Computed values

methylated amorphous SiO2 with 2.8 Si-CH3/nm² and 1.4 OH/nm² (model of SiOCH), reaction O-H* + SiH(NMe2)3 → O-SiH(NMe2)2* + HNMe2 (SiH(NMe2)3 = tris(dimethylamino)silane), lateral cell area: 1.45 nm² / r²SCAN+rVV10 (remark: this method missed its lab check on barriers; a higher saddle may lie on the way; one patch of a glass that a learned potential made; the slab may have a lower form) / activation energy E_a referenced to the adsorbed state: 0.52 eV / transition-state energy referenced to the reactants at infinite separation: -0.36 eV
H-terminated Si(111) with one H per top-layer Si atom, etch step (*Si)SiH2Cl + H2O(g) → *SiH + SiH2Cl(OH)(g) (H2O breaking the last Si-Si back bond), lateral cell area of 1.15 nm² / rev-vdW-DF2//r²SCAN+rVV10 (remark: r2SCAN+rVV10 missed its lab check on barriers) / activation energy E_a, referenced to the adsorbed state: 1.31 eV / energy of the TS referenced to the separated reactants: 1.12 eV / reverse activation barrier relative to the adsorbed products: 1.90 eV / E_a,overall (largest rise from any state to a later one, incl. desorption): 1.31 eV